Ca6Zn5Sn(001) slab (Immm), 7.7 Å film by DFT-PBEsol => work function 3.2 eV
MoRu (C2), (100) surface, 10.5 Å film by DFT-r2SCAN => work function 4.3 eV
cadmium iodide (CdI2), point defect Ag_Cd in a sheet, 1 in 12 by DFT-PBEsol => work function 5.9 eV
D023 MgAg3 (I4/mmm), (100) surface, 10.2 Å film by DFT-PBEsol => work function 4.1 eV
Mg2Zn3Al2 (C2/m), (010) surface, 10.2 Å film by PBEsol+D3(BJ) => work function 4.2 eV
Ru2Si(010) slab (Pnma), 8.0 Å film by DFT-PBEsol => work function 4.9 eV
ZnInF6(11-20) slab (R-3), 10.5 Å film by DFT-PBEsol => work function 9.9 eV
Ti2C, (100) film, about 10 Å thick by DFT-r2SCAN => work function 2.6 eV
YNi2Ga, (11-20) slab, about 12 Å thick (on the ordered crystal's own axes), with In for the outermost Ga by DFT-HSE06 => work function 4.3 eV
dicobalt boride (Co2B) (I4/mcm), (100) face, 4.9 Å film by DFT-r2SCAN (remark: doubtful) => work function 4.0 eV
Ba5AuAg4 (P4/mmm), (110) surface, 11.3 Å film by mBEEF => work function 2.3 eV
PdNi3(11-20) slab (R-3m), 5.1 Å film by DFT-PBEsol => work function 4.7 eV
Co3Al2Si(110) slab (P4/mmm), 5.9 Å film by DFT-r2SCAN => work function 4.9 eV
Pd3AuSn, (001) slab, about 9 Å thick (on the ordered crystal's own axes), with Sb for the outermost Sn by DFT-HSE06 => work function 4.9 eV
SrCaRhGa (R3m), (11-20) surface, 10.6 Å film by DFT-HSE06 => work function 3.0 eV
Ir2O2F3(001) slab (C2/c), 5.4 Å film by DFT-r2SCAN => work function 6.6 eV
YNi2Cu(11-20) slab (R-3m), 4.0 Å film by SOGGA => work function 4.3 eV
Th2Pd2In(100) slab (P4/mbm), 15.6 Å film by BEEF-vdW => work function 3.4 eV
TaRhP(001) slab (Pnma), 10.7 Å film by DFT-r2SCAN => work function 4.3 eV
Hf2NiGe2 (C2/m), (001) surface, 8.5 Å film by DFT-PBEsol => work function 4.0 eV
ScAuAg, (110) slab, about 7 Å thick by DFT-PBEsol => work function 4.2 eV
PdAu2Sn2Sb2 (C2/m), (110) surface, 11.9 Å film by DFT-PBEsol => work function 4.5 eV
V4Ni2P3, (010) film, about 10 Å thick ({10-10} on the underlying hexagonal axes), with Ta for the outermost V by DFT-r2SCAN => work function 4.0 eV
Sc6SbSe5 (C2/m), (010) surface, 5.8 Å film by DFT-HSE06 => work function 2.8 eV